Compound	System	Theory	Remark	Static-lattice sublimation energy [kJ mol⁻¹]	Estimated sublimation enthalpy ΔH_sub at 298 K (static ΔE_sub − 2RT) [kJ mol⁻¹]	D4 dispersion contribution to the static sublimation energy [kJ mol⁻¹]
solid C8H24GeN4O4 (SMILES CN(C)[O][Ge]([O]N(C)C)([O]N(C)C)[O]N(C)C)	molecular crystal, space group P-1, 2 formula units per primitive cell	r²SCAN-D4//rev-vdW-DF2	the same calculation in rev-vdW-DF2 missed its lab check on differences between like compounds	103.2	98.2	61.3